Computed values

Within r²SCAN+rVV10, the ligand transfer F* + AlCl(CH3)2 → Cl* + AlF(CH3)2, which hands Cl to a top La atom (originally bonded to 9 F; already with 1 Cl in place of as many F) on LaF3(0001) surface (1.33 nm^2 surface supercell) (remark: other bonds change too; the ligand ends on another atom) is found to have a ZPVE correction to ΔE_rxn (separated products relative to separated reactants) of 0.01 eV.